bare amorphous InGaZnO4, C atom (bonded to O and Co, and to O of the surface) of intact adsorbed CoCp(CO)2, coverage 0.86 per nm² / r²SCAN on r²SCAN+rVV10 geometries (remark: one small patch, and a learned potential made the glass; a bond of the surface opens; less sure, as electrons probably drifted into a level that the hole pulls down) / Q_Bader of C (final state, incl. core-hole charge): 0.40 e / number of electrons gained by the adsorbate on core-hole formation from Bader analysis, which overestimates the charge transfer: 0.84